| formula | system | theory | remark | quadrupole coupling C_Q of ⁶⁷Zn [MHz] |
|---|---|---|---|---|
| amorphous ternary oxide containing gallium and zinc in a mole ratio of 1 to 5 | Zn atom (bonded to 4 O; 2.52 Å from the defect) at interstitial H (charge -1; as a hydroxyl; nearest metals Zn at 2.5 Å, Zn at 2.6 Å, Zn at 2.7 Å, Zn at 2.8 Å and Zn at 2.9 Å) | HSE06 on r2SCAN geometries | such values missed their lab check; a learned potential made the glass; metals trap two of the electrons, and in HSE06 such forms are almost never as stable as charge +1; includes a lasting rearrangement of the glass | 29.0 |
| amorphous In-Zn oxide (In:Zn = 1:3) | Zn atom (bonded to 4 O; 3.82 Å from the defect) at interstitial H (charge +1; as a hydroxyl; nearest metals Zn at 2.3 Å, Zn at 2.5 Å, In at 2.6 Å, In at 2.9 Å and Zn at 2.9 Å) | HSE06 on r2SCAN geometries | such values missed their lab check; a learned potential made the glass; includes a lasting rearrangement of the glass | 20.3 |